[r²SCAN] Ag5Ca2F12 in P-1: avg. Bader vol. (Ag) = 17.2 Å^3, avg. Bader vol. (Ca) = 11.2 Å^3, avg. Bader vol. (F) = 13.5 Å^3
[r²SCAN] Mg4CaSi3 in P4/mmm: avg. Bader vol. (Ca) = 15.6 Å^3, avg. Bader vol. (Mg) = 7.0 Å^3, avg. Bader vol. (Si) = 42.4 Å^3
[r²SCAN] GaScY2 in P4/mmm: avg. Bader vol. (Y) = 21.7 Å^3, avg. Bader vol. (Sc) = 26.8 Å^3, avg. Bader vol. (Ga) = 31.5 Å^3
[r²SCAN+U] SnNi3Li4O8 in C2/m: avg. Bader vol. (Li) = 3.0 Å^3, avg. Bader vol. (Ni) = 8.0 Å^3, avg. Bader vol. (Sn) = 9.3 Å^3, avg. Bader vol. (O) = 12.5 Å^3
[r²SCAN] Pt3AgGa2 in P4/mmm: avg. Bader vol. (Pt) = 18.4 Å^3, avg. Bader vol. (Ag) = 15.5 Å^3, avg. Bader vol. (Ga) = 10.2 Å^3
[r²SCAN+rVV10] C22H16F6N4O8S2U in P-1: avg. Bader vol. (F) = 15.5 Å^3
[r²SCAN] CuAgAu4Zn2 in R-3m: avg. Bader vol. (Cu) = 11.0 Å^3, avg. Bader vol. (Ag) = 15.3 Å^3, avg. Bader vol. (Au) = 19.4 Å^3, avg. Bader vol. (Zn) = 11.4 Å^3
[r²SCAN+rVV10] C24H24CuN6O8S2 in P-1: avg. Bader vol. (N) = 13.3 Å^3, avg. Bader vol. (H) = 4.5 Å^3, avg. Bader vol. (Cu) = 9.7 Å^3, avg. Bader vol. (C) = 10.1 Å^3, avg. Bader vol. (O) = 16.3 Å^3, avg. Bader vol. (S) = 5.1 Å^3
[r²SCAN] Mo5Ta in C2/m: avg. Bader vol. (Ta) = 15.1 Å^3, avg. Bader vol. (Mo) = 16.2 Å^3
[r²SCAN] Y2IrZnC in P4/mmm: avg. Bader vol. (Y) = 15.7 Å^3, avg. Bader vol. (Ir) = 26.4 Å^3, avg. Bader vol. (Zn) = 26.1 Å^3, avg. Bader vol. (C) = 11.7 Å^3
[r²SCAN] Au2Ni3La in P6/mmm: avg. Bader vol. (La) = 20.5 Å^3, avg. Bader vol. (Ni) = 14.1 Å^3, avg. Bader vol. (Au) = 19.3 Å^3
[r²SCAN+rVV10] C15H14BrNO4 in P1: avg. Bader vol. (C) = 8.3 Å^3, avg. Bader vol. (H) = 6.4 Å^3, avg. Bader vol. (O) = 16.3 Å^3, avg. Bader vol. (N) = 11.5 Å^3, avg. Bader vol. (Br) = 33.1 Å^3
[r²SCAN] TlLiSiF6 in P312: avg. Bader vol. (Li) = 3.0 Å^3, avg. Bader vol. (Tl) = 32.1 Å^3, avg. Bader vol. (Si) = 2.3 Å^3, avg. Bader vol. (F) = 14.8 Å^3
[r²SCAN] Sc3NbRh4 in P4/mmm: avg. Bader vol. (Sc) = 10.0 Å^3, avg. Bader vol. (Nb) = 14.2 Å^3, avg. Bader vol. (Rh) = 21.6 Å^3
[r²SCAN] SnIn4Ca in Cmcm: avg. Bader vol. (Ca) = 15.1 Å^3, avg. Bader vol. (In) = 28.1 Å^3, avg. Bader vol. (Sn) = 30.7 Å^3
[r²SCAN+rVV10] C5H2N2O6U in C2/c: avg. Bader vol. (U) = 14.8 Å^3, avg. Bader vol. (C) = 7.4 Å^3, avg. Bader vol. (O) = 16.4 Å^3, avg. Bader vol. (N) = 13.7 Å^3, avg. Bader vol. (H) = 3.4 Å^3
[r²SCAN] PdNi2Zr2 in P4/mbm: avg. Bader vol. (Zr) = 13.5 Å^3, avg. Bader vol. (Ni) = 15.8 Å^3, avg. Bader vol. (Pd) = 20.9 Å^3
[r²SCAN+U] CsSn2VF8 in P-1: avg. Bader vol. (Cs) = 36.0 Å^3, avg. Bader vol. (Sn) = 23.6 Å^3, avg. Bader vol. (V) = 8.0 Å^3, avg. Bader vol. (F) = 15.5 Å^3
[r²SCAN+rVV10] K2OsBr6 in I4/mmm: avg. Bader vol. (K) = 22.5 Å^3, avg. Bader vol. (Os) = 15.3 Å^3, avg. Bader vol. (Br) = 34.6 Å^3
[r²SCAN] CuUGe in P-6m2: avg. Bader vol. (U) = 22.2 Å^3, avg. Bader vol. (Cu) = 16.2 Å^3, avg. Bader vol. (Ge) = 21.2 Å^3
[r²SCAN+U+rVV10] CuAgNaBr5 in C2/c: avg. Bader vol. (Na) = 11.1 Å^3, avg. Bader vol. (Ag) = 17.9 Å^3, avg. Bader vol. (Cu) = 14.8 Å^3, avg. Bader vol. (Br) = 35.9 Å^3
[r²SCAN] In2Zn9Ca in R-3m: avg. Bader vol. (Ca) = 14.0 Å^3, avg. Bader vol. (Zn) = 16.4 Å^3, avg. Bader vol. (In) = 22.7 Å^3
[r²SCAN] Au3Sn2Ge in Cmc21: avg. Bader vol. (Au) = 24.1 Å^3, avg. Bader vol. (Sn) = 22.3 Å^3, avg. Bader vol. (Ge) = 17.5 Å^3
[r²SCAN] Pt2Rh8Fe in C2/m: avg. Bader vol. (Fe) = 9.8 Å^3, avg. Bader vol. (Rh) = 14.0 Å^3, avg. Bader vol. (Pt) = 15.7 Å^3
[r²SCAN] Cu2Ni2Ca3P4 in P-3m1: avg. Bader vol. (Ca) = 13.1 Å^3, avg. Bader vol. (Ni) = 13.7 Å^3, avg. Bader vol. (Cu) = 15.7 Å^3, avg. Bader vol. (P) = 23.2 Å^3
[r²SCAN+rVV10] (CH6N3)(BF4) in R3m: avg. Bader vol. (C) = 4.2 Å^3, avg. Bader vol. (H) = 2.7 Å^3, avg. Bader vol. (B) = 1.0 Å^3, avg. Bader vol. (N) = 16.0 Å^3, avg. Bader vol. (F) = 14.8 Å^3
[r²SCAN+rVV10] PbC12N4H10Br2 in P-1: avg. Bader vol. (Pb) = 24.4 Å^3, avg. Bader vol. (C) = 10.5 Å^3, avg. Bader vol. (N) = 15.6 Å^3, avg. Bader vol. (H) = 6.7 Å^3, avg. Bader vol. (Br) = 40.1 Å^3
[r²SCAN+rVV10] Bi2O5Te in Aem2: avg. Bader vol. (Bi) = 18.6 Å^3, avg. Bader vol. (Te) = 19.8 Å^3, avg. Bader vol. (O) = 14.7 Å^3
[r²SCAN+U] Ca2NbMoO6 in P21/c: avg. Bader vol. (Ca) = 11.6 Å^3, avg. Bader vol. (Nb) = 8.8 Å^3, avg. Bader vol. (Mo) = 12.1 Å^3, avg. Bader vol. (O) = 13.1 Å^3
[r²SCAN+rVV10] ordered Rb0.5K0.5BBr4 in R-3: avg. Bader vol. (Rb) = 28.4 Å^3, avg. Bader vol. (K) = 22.9 Å^3, avg. Bader vol. (B) = 4.4 Å^3, avg. Bader vol. (Br) = 37.9 Å^3
[r²SCAN+rVV10] SrTeSe2 in Cmc21: avg. Bader vol. (Sr) = 19.5 Å^3, avg. Bader vol. (Te) = 34.6 Å^3, avg. Bader vol. (Se) = 35.4 Å^3
[r²SCAN] Ir2NiY2 in C2/c: avg. Bader vol. (Y) = 15.0 Å^3, avg. Bader vol. (Ni) = 16.8 Å^3, avg. Bader vol. (Ir) = 24.5 Å^3